{"formula": "Mn2SnF6", "sg": "P-31m", "case": "(11-20) surface, 11.1 Å film", "xc": "r2SCAN+rVV10", "largest single-site spin moment (m_max) [Bohr magnetons]": 4.386}
{"formula": "delafossite CuGaO2", "sg": "R-3m", "case": "Mo substituting for Ga, 14.3% Mo", "xc": "DFT-r2SCAN", "remark": "doubtful: two programs disagree under PBEsol", "largest single-site spin moment (m_max) [Bohr magnetons]": 2.486}